With RPBE on rescaled r2SCAN geometries, we obtain for C bound to the Si vacancy in tantalum disilicide (TaSi2) [P6_222] (remark: not checked against measurements) a base-10 logarithm of the number of vacancies per host atom needed to bind half of the carbon atoms at 100 °C of -26.7, a base-10 logarithm of the number of vacancies per host atom needed to bind half of the carbon atoms at 400 °C of -15.5 and a base-10 logarithm of the number of vacancies per host atom needed to bind half of the carbon atoms at 800 °C of -10.3.

With harmonic transition-state theory on rev-vdW-DF2, we obtain for Rh(100): C2H4* → 2 CH2* (remark: this method missed its lab check on barriers) a log10(kf/s⁻¹) at 200 °C of 1.0, a log10(kf/s⁻¹) at 300 °C of 3.0, a log10(kf/s⁻¹) at 400 °C of 4.4, a log₁₀(k_−1/s⁻¹), reverse step, per site with θ = 1 for each reacting adsorbate, T = 300 °C of 2.8 and a log10 of the reactive uptake coefficient per gas-surface collision at T = 300 °C of -0.9.

Calculations on As interstitial migration in quartz-type germanium(IV) oxide (path: the lowest for long-range travel, charge -1) with PBEsol (remark: not checked against measurements) yield a migration barrier of 1.46 eV.

Calculations on Zr on Si's site next to interstitial K in alpha-quartz SiO2 [P3221] (charge 0, spin 1/2, about C1 symmetry, nucleus: O with 1 Si at 1.58 Å and 1 Zr at 2.00 Å, 2.0 Å from the atom with the most spin) with HSE06 (remark: this charge is never the stable one) yield a l = 1 component of the spin population in the atom's PAW sphere of 0.002 electrons.

Calculations on the reaction Ir(hfac)(CO)2(g) + Zn(C2H5)2(g) → Ir(s) + Zn(C2H5)(hfac)(g) + C2H4(g) + 2 CO(g) + 1/2 H2(g) (hfac: hexafluoroacetylacetonate) with r2SCAN+rVV10//rev-vdW-DF2 (remark: this method missed its lab check, putting depositions too far uphill) yield a ΔE_rxn (electronic) of 1.29 eV, a ΔG_rxn (200 °C, each gas at 1 bar) of -0.68 eV, a ΔG_rxn (300 °C, each gas at 1 bar) of -1.04 eV and a ΔG_rxn (400 °C, each gas at 1 bar) of -1.39 eV.

With r2SCAN, we obtain for F on O's site next to Ge on La's site in hexagonal La2O3 [P-3m1] (charge 0, on the O site with 4 La at 2.37 to 2.45 Å) (remark: such values missed their lab check) an initial-state O 1s core-level shift (CLS, binding-energy scale) from pristine bulk for one atom in the shell 4.0 Å from the defect center, higher in value of the shell's 2 site classes of 0.09 eV.

Calculations on an O atom (bonded to 2 In and 2 Zn; 2.88 Å from the defect) at an O vacancy with one H 3.8 Å away (charge -1; as H on metal; the missing O was bonded to 1 Ga and 2 Zn; the metals nearest to the vacant site are In at 1.6 Å, In at 1.8 Å, Zn at 1.9 Å, Zn at 3.5 Å and In at 3.6 Å) in amorphous InGaZnO_x (In/Ga/Zn molar ratio 5/1/3) with r2SCAN (remark: not checked against measurements; a learned potential made the glass; it may ionize in a larger cell; metals trap two of the electrons, and in HSE06 such forms are almost never as stable as charge +1; without the cell's charged background, about 0.2 eV higher per unit of positive charge; with the core hole its sign may differ) yield an initial-state chemical shift of the O 1s binding energy from its mean in the defect-free film of 0.30 eV and an O 1s binding energy shift in the initial-state approximation, relative to the same atom without the defect of 0.05 eV.

With PBEsol on HSE06 geometries, we obtain for Ge on C's site next to a vacancy of C in C [Fd-3m] (charge +1, spin 1/2, about C2h symmetry, nucleus: C with 4 C at 1.54 to 1.56 Å, 2.46 Å from the atom with the most spin, mean of 2 alike) an A_iso(¹³C) of 7.67 MHz, an axial component b of the carbon-13 hyperfine tensor (A∥ = a + 2b) of 2.15 MHz and a ∫(ρ↑ − ρ↓) dV over the atom's Voronoi cell of 0.015 electrons.